First-principles data

YGaN2 (space group P3m1) by DFT (PBEsol) -> cell volume per atom 14.7 Å^3/atom
FeAg (space group R$\bar{3}$m) by r2SCAN meta-GGA -> calculated band-gap energy 0.00 eV